First-principles data

Formula, Symmetry, System, Theory, D(E) averaged from about 0.2 eV below to about 0.2 eV above EF [states/eV per atom], Spin polarisation in the vicinity of the Fermi level [%], Maximum local spin moment [μ_B]
CuPt4NiCo4, "Cm, no. 8", under 6 GPa, HSE12s, 0.320, -21.37, 2.490